First-principles data

tetragonal AgGa3As2Te2 [P-4m2]; optB88-vdW; lowest zone-center optical phonon frequency (negative if imaginary) -80.79 cm^-1
Ga4N3As [P3m1]; MVS; calculated band gap 0.00 eV
CoBi [P63/mmc], on the lattice of CoSb; LDA; D(E) averaged from about 0.2 eV below to about 0.2 eV above E_F 0.594 states/eV per atom; Fermi-surface average of v_F 5.475 10⁵ m/s; maximum site-projected spin moment 0.000 μ_B
PdAu [R-3m]; LDA; ρ_0λ within the basal plane 7.967 10⁻¹⁶ Ω m²; ρλ along the c-axis 12.87 10⁻¹⁶ Ω m²
tetragonal ZrCuAl2 [P4/mmm]; PBEsol; second-order elastic constant C13 79.16 GPa; second-order elastic constant C33 198.1 GPa; second-order elastic constant C44 95.94 GPa; direction-averaged Drude plasma frequency 4.701 eV; intraband plasma frequency ω_p (E ∥ ab) 4.416 eV; bare c-axis plasma frequency ω_p,c 5.223 eV
cubic PdNiInSn [F-43m]; HSE06; D(E) averaged from about 0.2 eV below to about 0.2 eV above E_F 0.212 states/eV per atom; Fermi-surface average of v_F 12.20 10⁵ m/s
orthorhombic barium molybdate(VI) [Cmcm]; GW (G0W0@PBEsol); calculated direct gap E_g,dir 6.511 eV [observed: BaMoO4 (scheelite, I41/a): optical gap 4.3 eV (powder, solid-state synthesis at 900 C, crystallite size 154 nm, UV-Vis absorption)]
rhombohedral LaFBrI [R3m]; LDA (remark: doubtful); average electron effective mass 1.08 m0